| Compound | Symmetry | Case | Theory | Result | experiment |
|---|---|---|---|---|---|
| Ga4SeS3 | C2/m | Pb substituting for Ga (site 4 of 4), 1 in 24 | DFT (LDA) | calculated widest band gap in the vicinity of the Fermi level 0.583 eV; calculated gap between the highest occupied and lowest unoccupied levels 0.000 eV | - |
| Mg3Cd3S2Se4 | #8 | neutral missing selenium atom (site 4 of 4), supercell size: 36 atoms | hybrid DFT (HSE06) | calculated widest band gap in the vicinity of the Fermi level 2.373 eV; calculated gap between the highest occupied and lowest unoccupied levels 2.373 eV | - |
| RbLiCrO4 | #159 | neutral missing rubidium atom, supercell size: 42 atoms | optB88-vdW | calculated widest band gap in the vicinity of the Fermi level 2.896 eV; calculated gap between the highest occupied and lowest unoccupied levels 0.000 eV | - |
| ordered GaAs0.6Sb0.4 | #8 | - | PBE0 | calculated widest band gap in the vicinity of the Fermi level 1.297 eV; calculated gap between the highest occupied and lowest unoccupied levels 1.297 eV | GaAs0.6Sb0.4 (alloy, F-43m): band gap = 0.95 eV (298 K, E0 transition; flash-evaporated films and bulk samples, optical measurement) |
| CaAl2O4 | P21/m | Zr substituting for Ca, 1 in 4 | DD-RSH-CAM | calculated widest band gap in the vicinity of the Fermi level 4.887 eV; calculated gap between the highest occupied and lowest unoccupied levels 2.940 eV; total spin magnetic moment of the cell 2 Bohr magnetons; maximum local spin moment 1.273 Bohr magnetons | - |
| SiAs | - | neutral Si vacancy (site 3 of 3) in a sheet, 36-atom cell | DFT (r2SCAN) | calculated widest band gap in the vicinity of the Fermi level 0.882 eV; calculated gap between the highest occupied and lowest unoccupied levels 0.552 eV | - |
| SrZnC2O6 | #148 | selenium at the oxygen position, 1 of 24 replaced | optB88-vdW | calculated widest band gap in the vicinity of the Fermi level 3.201 eV; calculated gap between the highest occupied and lowest unoccupied levels 3.201 eV | - |
| LiZrRhPb | #216 | - | DFT-PBEsol | calculated widest band gap in the vicinity of the Fermi level 1.267 eV; calculated gap between the highest occupied and lowest unoccupied levels 1.267 eV | - |
| zinc aluminum telluride | #111 | indium at the zinc position, 1 of 4 replaced | MS1 | calculated widest band gap in the vicinity of the Fermi level 1.141 eV; calculated gap between the highest occupied and lowest unoccupied levels 0.000 eV | - |
| ordered SnGe0.5Si1.5N4 | #160 | zirconium at the tin position (6-fold site), 1 of 4 replaced | HSE12s | calculated widest band gap in the vicinity of the Fermi level 3.126 eV; calculated gap between the highest occupied and lowest unoccupied levels 3.126 eV | - |
| ordered MgPb2S2.5Se0.5 | #25 | tellurium at the sulfur position (site 3 of 5), 1 of 20 replaced | PBE0-1/3 | calculated widest band gap in the vicinity of the Fermi level 2.200 eV; calculated gap between the highest occupied and lowest unoccupied levels 2.200 eV | - |
| MgSc2GeO6 | #146 | neutral magnesium antisite on the scandium site (site 1 of 2), supercell size: 40 atoms | hybrid DFT (HSE06) | calculated widest band gap in the vicinity of the Fermi level 5.726 eV; calculated gap between the highest occupied and lowest unoccupied levels 0.155 eV; total spin magnetic moment of the cell 1 Bohr magnetons; maximum local spin moment 0.181 Bohr magnetons | - |